Calculated properties

Crystal  Space group  Case  Functional  Remark  Formation energy from the elements [eV/atom]  measured
Ti2Al  Pnma  -  PET-OMat-S (machine-learned potential)  -  -0.30  -
SnGeIn4Te8  C2/m  -  r2SCAN+rVV10  -  -0.31  -
Y6P2Sb3As  #8  -  PET-OMAD-S (machine-learned potential)  -  -1.41  -
CaCdC4N4S4  C2  -  GGA-PBEsol  -  -0.14  -
WN2  #181  -  r2SCAN+D3(BJ)  -  -0.28  -
Mg4Pt2Ag5Pd  #8  -  SCAN+rVV10  doubtful: it includes the strain energy of another functional's geometry  -0.39  -
Sn6Te5  #12  -  PET-OMAD-S (machine-learned potential)  -  -0.18  -
hexagonal YGaO3  #185  -  HSE06 hybrid DFT  doubtful: it includes the strain energy of another functional's geometry  -2.91  -
TaSn2PtSe8  #6  -  SOGGA  doubtful: it includes the strain energy of another functional's geometry  -0.42  -
Hf5Zr3N8  #10  -  DFT-LDA  doubtful: it includes the strain energy of another functional's geometry  -2.16  -
Cu5AgO2  Cm  -  BEEF-vdW  -  -0.19  -
Ba3SnCl2  #71  -  DFT-LDA  -  -1.78  -
Hf2ZrNbS8  #6  2D sheet, layer number N = 1  rVV10  -  -1.44  -
Co3NiCu6  C2  -  GGA-PBEsol  -  0.08  -
Sb5Se8  #216  -  HSE06 hybrid DFT  doubtful: it includes the strain energy of another functional's geometry  -0.17  -
YLuO3  #161  -  r2SCAN+D3(BJ)  -  -3.88  -
Pb3GeSi14C2  #6  -  GGA-PBEsol  -  0.37  -
HfSc5Ru4Ni2  #139  -  MACE-MPA-0 (machine-learned potential)  -  -0.62  -
C-type Y2O3  -  -  LAK  doubtful: it includes the strain energy of another functional's geometry  -3.94  formation enthalpy -1905.3 kJ/mol (298 K)
MnAuZn2  #119  -  HSE06 hybrid DFT  doubtful: it includes the strain energy of another functional's geometry  -0.20  -
Ni2CuTeS5  Cm  -  rVV10  -  -0.23  -
TiRh2Al3  #123  -  GGA-PBEsol  -  -0.85  -
LaAg2Al2  #139  -  HSE06 hybrid DFT  doubtful: it includes the strain energy of another functional's geometry  -0.39  -
Gd2Bi2S3O3  #8  -  MACE-MPA-0 (machine-learned potential)  -  -1.85  -